Simulation summary

According to DFT-r2SCAN, Ga interstitial in a-Al₃O₃N (charge state q = +1, arithmetic mean over cells) (remark: not checked against measurements; a learned potential made the glass; a lower path may be missing) has an E_m for migration 10 Å away from the lowest-energy site of 2.98 eV.
According to RPBE on rescaled r2SCAN geometries, Cl trapped at a vacancy of Si in Mo3Si in Pm-3n (Cl next to 12 Mo, including the vacancy's formation, Cl taken from HCl with release of H2, removed Si referred to the pure element) (remark: not checked against measurements) has a solution energy without ZPE correction of 6.11 eV and an energy of solution corrected for zero-point vibrations using r2SCAN frequencies of 6.10 eV.
According to r2SCAN+rVV10, aluminum- and vanadium-codoped HfO₂, space group Pbcn (No. 60), cation-site fractions 3.12% Al and 3.12% V (no applied stress, one SQS realization with cell contents Hf₃₀AlVO₆₄) has an effective coordination of Al atoms of 5.9, a mean bond length around Al of 1.952 Å, an effective coordination of Hf atoms of 5.8, a mean bond length around Hf of 2.078 Å, an effective coordination of V atoms of 5.0 and a mean bond length around V of 1.849 Å.
According to HSE06 on r2SCAN geometries, a Zn atom (bonded to 4 O and 1 H; to 5 O without the defect; 2.11 Å from the defect) at an O vacancy with one H 2.5 Å away (charge -1; as H on metal; the missing O was bonded to 2 In, 1 Ga and 1 Zn; the metals nearest to the vacant site are In at 1.8 Å, In at 1.9 Å, Ga at 2.3 Å, Zn at 2.5 Å and Zn at 3.7 Å) in amorphous In-Ga-Zn oxide (In:Ga:Zn = 1:3:2) (remark: such values missed their lab check; a learned potential made the glass; metals trap two of the electrons, and in HSE06 such forms are almost never as stable as charge +1) has a ⁶⁷Zn C_Q of 12.1 MHz.
At the ωB97M-V//ωB97X-D3(BJ) level, gaseous AsCl2(hmds) (name: (bis(trimethylsilyl)amino)dichloroarsine) (remark: not checked against measurements) shows an IP_vert of 9.23 eV, an adiabatic IE of 8.59 eV, an adiabatic electron affinity of 1.67 eV and a VDE of the anion of 3.57 eV.
At the DFT-r2SCAN level, an O atom (bonded to 2 In and 1 Ga; to 3 In and 1 Ga without the defect; 3.63 Å from the defect) at interstitial H (charge +1; as a hydroxyl; nearest metals Ga at 2.3 Å, In at 2.6 Å, Ga at 2.7 Å, In at 2.9 Å and In at 2.9 Å) in amorphous In-Ga oxide (In:Ga = 1:5) (remark: not checked against measurements; a learned potential made the glass; without the cell's charged background, about 0.2 eV higher per unit of positive charge; with the core hole its sign may differ) shows an initial-state chemical shift of the O 1s binding energy from its mean in the defect-free film of 0.34 eV and an initial-state oxygen 1s core-electron binding energy minus that of the same atom without the defect of 0.14 eV.
At the binary-encounter-Bethe (BEB) theory on G0W0 levels//ωB97X-D3(BJ) level, gaseous SiCl3(hfac) (name: trichloro(hexafluoroacetylacetonato)silane) (remark: not checked against measurements) shows a rate coefficient for ionization by electron impact (Maxwell–Boltzmann distribution, k_BT_e = 2 eV) of 2.4e-16 m³/s, a rate coefficient for ionization by electron impact (Maxwell–Boltzmann distribution, k_BT_e = 3 eV) of 2.7e-15 m³/s, a rate coefficient for ionization by electron impact (Maxwell–Boltzmann distribution, k_BT_e = 5 eV) of 2.3e-14 m³/s and a rate coefficient for ionization by electron impact (Maxwell–Boltzmann distribution, k_BT_e = 10 eV) of 1.5e-13 m³/s.
According to PBE0-D3(BJ) on r2SCAN+rVV10 geometries, the reaction Si-C + CH3OH → Si-OCH3 + H-C of one molecule with one Si-C bond in H-containing amorphous SiBCN (8 at.% H, simulated as Si₂₈B₂₄N₅₄C₈H₁₀) (minimum over the sampled bonds of this type) (remark: the same calculation in r2SCAN+rVV10 missed its lab check on reaction energies; the glass is a bond-switching model; this glass's gap and easiest reactions may be those of defects; the attacked bond doesn't fully break) has a net reaction energy E_rxn (reference: molecule in vacuum and empty glass matrix, negative values favorable) of -3.10 eV.
At the DFT-r2SCAN level, an O atom (bonded to 2 Ga and 1 Zn; 3.96 Å from the defect) at interstitial H (charge -1; as a hydroxyl; nearest metals Ga at 2.4 Å, Ga at 2.6 Å, Ga at 2.8 Å, Ga at 2.9 Å and Ga at 3.1 Å) in amorphous ternary oxide containing gallium and zinc in a mole ratio of 2 to 1 (remark: such values missed their lab check; a learned potential made the glass; metals trap two of the electrons) shows an electric quadrupole coupling constant C_Q of the O-17 nucleus of 6.87 MHz and an electric field gradient asymmetry parameter of 0.36.
According to B2GP-PLYP-D3(BJ)//ωB97X-D3(BJ), the gas-phase electron-impact dissociative ionization e + Cr(CO)₅(PF₃) → Cr(CO)₅⁺ + PF₃ + 2e (remark: not checked against measurements; the double hybrid and the other functionals disagree; a ground state's spin is unsure) has a thermodynamic threshold (T = 0 K) of 10.93 eV.
At the DFT-HSE06 level, the complex formed by a substitutional C impurity at the Al site and a substitutional Ga impurity at the Al site in sapphire (aluminium oxide) (charge +2, spin 1/2, about C1 symmetry, nucleus: O with 3 Al at 1.77 to 1.87 Å, 2.74 Å from the atom with the most spin) shows an isotropic hyperfine interaction with the oxygen-17 nucleus of -3.74 MHz, an axial component of the ¹⁷O hyperfine tensor, (A∥ − A_iso)/2 of -3.67 MHz, a nuclear quadrupole coupling constant of ¹⁷O of 3.84 MHz, an asymmetry parameter η of 0.25, a Voronoi atomic spin population ρ of 0.019 electrons and a PAW-sphere s spin population of the atom of 0.001 electrons.
According to LAK on r2SCAN geometries, a Ga atom (bonded to 5 O; 3.77 Å from the defect) at an O vacancy with one H 2.6 Å away (charge -1; as H on metal; the missing O was bonded to 4 Zn; the metals nearest to the vacant site are Zn at 1.5 Å, Zn at 1.6 Å, Zn at 1.8 Å, Zn at 2.1 Å and Zn at 3.5 Å) in amorphous ternary oxide containing gallium and zinc in a mole ratio of 1 to 2 (remark: such values missed their lab check; a learned potential made the glass; metals trap two of the electrons, and in HSE06 such forms are almost never as stable as charge +1) has a nuclear quadrupole coupling constant C_Q of ⁷¹Ga of 20.7 MHz.
At the DD-r2SCAN level, a substitutional Os impurity at the Sn site in rutile tin(IV) oxide in No. 136 (ground-state structure at each charge state q) (remark: not checked against measurements) shows a transition level ε(+2/+1) measured from the VBM of 1.07 eV, a pressure derivative of the (+2/+1) level position above the valence-band maximum of 5 meV/GPa and a d[E_C − ε(+2/+1)]/dP of 49 meV/GPa.
According to r2SCAN+rVV10, a single Al adatom on Cu(111) under 3% of biaxial tension has a closest Cu separation at the diffusion saddle point (lowest-barrier hop) of 2.33 Å, a height h at the TS of the most favorable hop, above the top atom of the clean surface of 1.78 Å, a net Bader charge at the saddle point of the lowest-energy hopping path of 0.85 e and an unsigned Hirshfeld spin moment of the adatom in the transition state for the easiest hop of 0.00 μ_B.
According to LDA on r2SCAN+rVV10 geometries, a wurtzite-phase AlN(0001) layer between two platinum (111) contacts held at the same potential (8 cation planes thick, fcc Pt strained to fit the film, abrupt single-domain model, with 1 N removed and 1 O added for each outermost cation at its top interface, polarized away from the top interface) (remark: the same calculation in HSE06 missed its lab check; an electrode reconstructed) has a Φ_n (P pointing away from the interface) of 2.45 eV, an electron Schottky barrier height with polarization pointing toward the interface of 3.04 eV, a depth of the valence-band maximum below the electrode Fermi level (P away from the interface) of 1.90 eV and a hole SBH at the interface on the head side of the polarization vector of 1.31 eV.
According to DFT-HSE06, the complex formed by a substitutional N impurity at the O site and the La vacancy in rhombohedral lanthanum aluminum oxide (ground-state structure at each charge state q) (remark: rough, as the host's stress is far from linear; the supercell may bias an open shell's anisotropy; not checked against measurements) has a min eig(P_ij), elastic dipole tensor, q = -3, E_F − E_VBM = 0 (positive for expansion) of -1.2 eV, a P_2 (principal elastic dipole components ordered P_1 ≤ P_2 ≤ P_3, positive = expansive), q = -3, E_F = E_VBM of 4.4 eV and a largest elastic dipole eigenvalue at charge -3, Fermi energy at the valence-band maximum (positive if the lattice expands) of 8.2 eV.
At the transition-state theory on r2SCAN+rVV10 level, one adsorbed Zn atom on an Mo(211) substrate (remark: this method missed its lab check on barriers; the slab's magnetism may be an artefact) shows a k_hop,2 per path, second-easiest direction (T = 25 °C) of 5.8e-07 s⁻¹, a k_hop,2 per path, second-easiest direction (T = 100 °C) of 0.0037 s⁻¹, a k_hop,2 per path, second-easiest direction (T = 250 °C) of 83 s⁻¹ and a k_hop,2 per path, second-easiest direction (T = 400 °C) of 21000 s⁻¹.
According to PBEsol at r2SCAN's lattice, the complex formed by a substitutional Mg impurity at the Si site and a substitutional Sc impurity at the Si site in 4H-carborundum in No. 186 (4H host, defect with charge -1 and Cs point-group symmetry) (remark: the ground state's spin is unsure) has an average distance between the defect Mg atom and 4 neighboring C atoms of 2.076 Å.
According to ωB97M-V//r2SCAN+rVV10, the ligand transfer F* + BCl3 → Cl* + BFCl2, which hands Cl to a top Sc atom (originally bonded to 5 F; already with 1 Cl in place of as many F) on ScF₃(100), fivefold site (lateral cell area of 1.62 nm²) (remark: not checked against measurements; other bonds change too) has an energy of reaction from the isolated reactants to the adsorbed products, without desorption of -0.64 eV.
According to HISS, the F_O defect in amorphous InGaZnO₄ with a low mass density of 5.53 g cm⁻³ (O site with d(O–Ga) = 1.85 Å and d(O–Zn) = 1.87, 1.97 Å in the defect-free cell) (remark: a learned potential made the glass; not checked against measurements; one site in one model; may include the glass's own relaxation) has a Fermi level, counted upwards from the conduction band minimum, at which the ion takes two electrons and parts into a neutral O vacancy and a distant ion (charge +1) of 0.66 eV.
At the rev-vdW-DF2 level, the band of the Si-O stretch of OH bonded to Hf and Si (mixed with the torsion of OH bonded to Si; 2 modes per cell) at the reacting site before the step Hf-O-H* + Hf(NMe2)4 → Hf-O-Hf(NMe2)3* + HNMe2 (earlier: HfCl4 binds at O-H and loses Cl as HCl, then H2O replaces the grafted group's Cl with OH, releasing HCl (three times)) on alpha-cristobalite SiO₂ (101) surface carrying 4.9 × 10¹⁴ single silanols/cm² (lateral cell size 1.6 nm²) (remark: such values missed their lab check in r2SCAN+rVV10) shows an intensity-weighted centroid of the harmonic frequencies of 821 1/cm.
According to r2SCAN+rVV10, the reaction Sn* + 4 F* + 2 H(Me2amd)(g) → Sn vacancy + SnF2(Me2amd)2(g) + 2 HF(g) (Me2amd = N,N'-dimethylacetamidinate) at a top Sn atom (originally bonded to 6 F) on SnF₄(001) (lateral cell area of 1.65 nm²) (remark: this method missed its lab check on which materials etch) has a ΔE_overall per atom removed of 3.81 eV.
At the DFT-r2SCAN level, an O atom (bonded to 4 In at 2.06 to 2.45 Å) in amorphous ternary oxide containing indium and zinc in a mole ratio of 5 to 1 (quenched sample no. 3, free of defects) (remark: such values missed their lab check; a learned potential made the glass) shows an electric quadrupole coupling constant C_Q of the O-17 nucleus of 2.30 MHz and an electric field gradient asymmetry parameter of 0.75.
According to TASK on r2SCAN geometries, S-substituted SiGe (F-43m, 3.12% S occupancy on the Ge site, 7.3×10²⁰ cm⁻³) (ordered alloy, neutral dopants in a periodic supercell, undoped r2SCAN lattice parameters, -43m site symmetry, without SOC) (remark: not checked against measurements; another form is close in energy, and other methods may prefer it; its carriers are neither clearly free nor bound; the conduction band edge is ill-defined) has a ΔE of the lowest split CBM level (doped minus undoped) of -0.322 eV, a CB-edge spectral weight in the lowest split level of 46 %, a doping-induced shift of the second-lowest level of the split conduction band edge of -0.027 eV, an unfolding weight of the second CBM sublevel in order of increasing energy of 14 %, a doping-induced conduction band edge shift ΔE_c for the third split level from the bottom of 0.220 eV and a SW of the third-lowest conduction-band-edge sublevel of 38 %.